First-principles data

Li3Nd3W2O12 [Ia-3d], (100) surface; r²SCAN; surface energy: 1.38 J/m²
BiScO4(112) surface [No. 109]; r2SCAN+rVV10; surface energy: 1.44 J/m²
TaW3 [Immm], (001) surface; r²SCAN; surface energy: 3.37 J/m²
KTlS(20-1) surface [No. 11]; r2SCAN+rVV10; surface energy: 0.31 J/m²
sigma-Nb2Al(101) surface; r²SCAN; surface energy: 2.35 J/m²
SrSm2FeSe5(001) surface [No. 140]; r²SCAN; surface energy: 0.51 J/m²
Sb14Te13Se8 [R-3], (0001) surface; r2SCAN+rVV10; surface energy: 0.16 J/m²
Ta2Cr3Si(20-23) surface [No. 194], non-spin-polarized; r²SCAN; surface energy: 3.52 J/m²
Cu15ZnAl4(113) surface [No. 123]; r²SCAN; surface energy: 1.63 J/m²
N-phase sodium metaniobate(01-12) surface; r²SCAN; surface energy: 0.88 J/m²
t-zirconium(IV) oxide(101) surface; r2SCAN+rVV10; surface energy: 1.45 J/m²; vs observed: ZrO2 (tetragonal, P42/nmc): mean surface energy 0.9 J/m² (nanostructure, surface enthalpy, nanocrystalline samples, area from XRD crystallite size, oxide melt solution calorimetry)
HgAlI4(111) surface [No. 2]; r2SCAN+rVV10; surface energy: 0.19 J/m²
MgCd3Te4(001) surface [No. 38]; r2SCAN+rVV10; surface energy: 0.46 J/m²
MgPd6Al8(12-32) surface [No. 148]; r²SCAN; surface energy: 1.48 J/m²
BaMgTe2(103) surface [No. 62]; r²SCAN; surface energy: 0.40 J/m²
Ba2CuScO4(101) surface [No. 123]; r2SCAN+U+rVV10; surface energy: 1.05 J/m²